Computed values

Task: estimate the r2SCAN shifted to the HSE06 gap result for YBi2NpO8 (Cmmm, #65).
Answer: calculated absorption threshold measured from the band-gap energy 0.83 eV, photon energy hν at the 10 per micron onset of direct absorption 2.73 eV, absorption coefficient at 589 nm from direct transitions 0.49 per μm and photovoltaic efficiency limit of a 0.5 μm film from direct optical transitions 14.0 %

Q: What does r2SCAN+rVV10 shifted to the HSE06 gap give for C20H18N4 (P-1)?
A: The calculated absorption threshold measured from the band-gap energy is 0.09 eV, the photon energy hν at the 10 per micron onset of direct absorption is 2.89 eV, the absorption coefficient at 589 nm from direct transitions is 0.00 per μm and the photovoltaic efficiency limit of a 0.5 μm film from direct optical transitions is 4.9 %.

Task: estimate the r2SCAN+rVV10 shifted to the HSE06 gap result for UOSeI (R3m).
Answer: calculated absorption threshold measured from the band-gap energy 0.54 eV, photon energy hν at the 10 per micron onset of direct absorption 1.56 eV, absorption coefficient at 589 nm from direct transitions 30 per μm and photovoltaic efficiency limit of a 0.5 μm film from direct optical transitions 14.7 %

Q: What does r2SCAN+U+rVV10 shifted to the HSE06 gap give for Cu2FeBr4 (I-42m, #121)?
A: The calculated absorption threshold measured from the band-gap energy is 0.41 eV, the photon energy hν at the 10 per micron onset of direct absorption is 3.18 eV, the absorption coefficient at 589 nm from direct transitions is 0.00 per μm and the photovoltaic efficiency limit of a 0.5 μm film from direct optical transitions is 4.9 %.

Q: What does r2SCAN+rVV10 shifted to the HSE06 gap give for Ba2BiI (R-3m, #166)?
A: The calculated absorption threshold measured from the band-gap energy is 0.12 eV, the photon energy hν at the 10 per micron onset of direct absorption is 2.01 eV, the absorption coefficient at 589 nm from direct transitions is 12 per μm and the photovoltaic efficiency limit of a 0.5 μm film from direct optical transitions is 28.8 %.

Q: What does r2SCAN shifted to the HSE06 gap give for BiCu3S3 (P212121)?
A: The calculated absorption threshold measured from the band-gap energy is 0.31 eV, the photon energy hν at the 10 per micron onset of direct absorption is 2.45 eV, the absorption coefficient at 589 nm from direct transitions is 3.7 per μm and the photovoltaic efficiency limit of a 0.5 μm film from direct optical transitions is 19.2 %.

Q: What does r2SCAN+rVV10 shifted to the HSE06 gap give for CsGd2CuSeS3 (Cmcm, #63)?
A: The calculated absorption threshold measured from the band-gap energy is 0.78 eV, the photon energy hν at the 10 per micron onset of direct absorption is 3.32 eV, the absorption coefficient at 589 nm from direct transitions is 0.00 per μm and the photovoltaic efficiency limit of a 0.5 μm film from direct optical transitions is 9.4 %.

Q: What does r2SCAN shifted to the HSE06 gap give for Am2ReO5 (I4/m)?
A: The calculated absorption threshold measured from the band-gap energy is 0.06 eV, the photon energy hν at the 10 per micron onset of direct absorption is 1.92 eV, the absorption coefficient at 589 nm from direct transitions is 29 per μm and the photovoltaic efficiency limit of a 0.5 μm film from direct optical transitions is 25.0 %.